DFT results

Task: estimate the TASK result for an interstitial H defect in the near-interface region of model 3 of the SiO2/Si(001) stack (5.6 Å deep in the amorphous SiO2 measured from interface #1, number of bonds: 1 to O for charge +1 e, 1 to Si for charge -1 e) (remark: one site in one model; shallow levels aren't counted; its depth differs with its charge).
Answer: stable charge state q for EF = EV (Si) 1 e and equilibrium charge state at EF = EC in Si -1 e